Computed values

With HSE06, we obtain for the Na_Zn–V_O center in wurtzite ZnO (N↑ − N↓ equivalent to 1 μB at q = 0 and 0 μB at q = -1) (remark: one charge is never the lowest (negative U); such values missed their lab check) a Franck–Condon energy EFC in final charge state 0, from the ground-state geometry of initial charge state -1 of 1.09 eV, a Huang–Rhys factor in charge state 0, starting from the geometry of charge state -1 of 64, an effective vibrational energy ħΩ of the charge 0 state along the 0/-1 configuration coordinate of 14 meV, a Franck–Condon energy EFC in final charge state -1, from the ground-state geometry of initial charge state 0 of 1.03 eV, a Huang–Rhys factor in charge state -1, starting from the geometry of charge state 0 of 43 and an effective vibrational energy ħΩ of the charge -1 state along the 0/-1 configuration coordinate of 21 meV.

Calculations on the N_O–V_O center in beta-Ga2O3 (space group C2/m, #12) (O sites with 3 Ga ligands, mean bond length 1.91 Å, and 4 Ga ligands, mean bond length 2.01 Å, net spin moment 0 μB when the charge is +1 and 1 μB when it is 0, metastable geometry at charge +1) with HSE06 (remark: one charge is never the lowest (negative U); from an extrapolated curve; such values missed their lab check) yield a Franck–Condon energy EFC in final charge state 0, from the ground-state geometry of initial charge state +1 of 2.54 eV.

With DD-r²SCAN, we obtain for the point defect N_O in zircon (ZrSiO4) (spin state with total moment 0 μB for defect charge +5 and 1 μB for defect charge +4, metastable form of the defect at charge +4) (remark: it has rearranged away from the named sites; the same atoms are lower as another defect; a lower electronic state was found; an unsure charge correction; such values missed their lab check) a Franck–Condon energy EFC in final charge state +5, from the ground-state geometry of initial charge state +4 of 3.78 eV and a Franck–Condon energy EFC in final charge state +4, from the ground-state geometry of initial charge state +5 of 0.54 eV.

With HISS, we obtain for the point defect N_O in rutile SnO2 (N↑ − N↓ equivalent to 1 μB at q = 0 and 0 μB at q = -1) (remark: such values missed their lab check) a Franck–Condon energy EFC in final charge state 0, from the ground-state geometry of initial charge state -1 of 1.12 eV, a Huang–Rhys factor in charge state 0, starting from the geometry of charge state -1 of 28, an effective vibrational energy ħΩ of the charge 0 state along the 0/-1 configuration coordinate of 34 meV, a Franck–Condon energy EFC in final charge state -1, from the ground-state geometry of initial charge state 0 of 1.11 eV, a Huang–Rhys factor in charge state -1, starting from the geometry of charge state 0 of 27 and an effective vibrational energy ħΩ of the charge -1 state along the 0/-1 configuration coordinate of 36 meV.

Calculations on the point defect C_N in h-BN (space group P6_3/mmc, #194) (N↑ − N↓ equivalent to 1 μB at q = 0 and 0 μB at q = -1) with HSE06 (remark: such values missed their lab check) yield a Franck–Condon energy EFC in final charge state 0, from the ground-state geometry of initial charge state -1 of 0.42 eV, a Huang–Rhys factor in charge state 0, starting from the geometry of charge state -1 of 3.4, an effective vibrational energy ħΩ of the charge 0 state along the 0/-1 configuration coordinate of 108 meV, a Franck–Condon energy EFC in final charge state -1, from the ground-state geometry of initial charge state 0 of 0.42 eV, a Huang–Rhys factor in charge state -1, starting from the geometry of charge state 0 of 3.3 and an effective vibrational energy ħΩ of the charge -1 state along the 0/-1 configuration coordinate of 111 meV.

With r2SCAN, we obtain for the C_Si–V_O center in alpha-quartz SiO2 (space group P3_221, #154) (spin state with total moment 0 μB for defect charge +2 and 1 μB for defect charge +1, metastable form of the defect at charge +1) (remark: one charge is never the lowest (negative U); an unsure charge correction; such values missed their lab check) a Franck–Condon energy EFC in final charge state +2, from the ground-state geometry of initial charge state +1 of 2.61 eV, a Huang–Rhys factor in charge state +2, starting from the geometry of charge state +1 of 46, an effective vibrational energy ħΩ of the charge +2 state along the +2/+1 configuration coordinate of 53 meV, a Franck–Condon energy EFC in final charge state +1, from the ground-state geometry of initial charge state +2 of 1.94 eV, a Huang–Rhys factor in charge state +1, starting from the geometry of charge state +2 of 29 and an effective vibrational energy ħΩ of the charge +1 state along the +2/+1 configuration coordinate of 60 meV.

Calculations on Pb on Zr's site in monoclinic ZrO2 (space group P21/c) (net spin 1 μB at charge -1 and 0 μB at charge -2) with r2SCAN (remark: one charge is never the lowest (negative U); such values missed their lab check) yield a Franck–Condon energy EFC in final charge state -1, from the ground-state geometry of initial charge state -2 of 0.88 eV, a Huang–Rhys factor in charge state -1, starting from the geometry of charge state -2 of 17, an effective vibrational energy ħΩ of the charge -1 state along the -1/-2 configuration coordinate of 45 meV, a Franck–Condon energy EFC in final charge state -2, from the ground-state geometry of initial charge state -1 of 0.91 eV, a Huang–Rhys factor in charge state -2, starting from the geometry of charge state -1 of 18 and an effective vibrational energy ħΩ of the charge -2 state along the -1/-2 configuration coordinate of 44 meV.

Calculations on the point defect Al_Y in cubic Y2O3 (space group Ia-3, #206) (6-fold O-coordinated Y site, mean distance 2.28 Å, total magnetic moment 2 μB for q = +2 and 1 μB for q = +1) with HSE06 (remark: from an extrapolated curve; such values missed their lab check) yield a Franck–Condon energy EFC in final charge state +2, from the ground-state geometry of initial charge state +1 of 1.08 eV and a Huang–Rhys factor in charge state +2, starting from the geometry of charge state +1 of 28.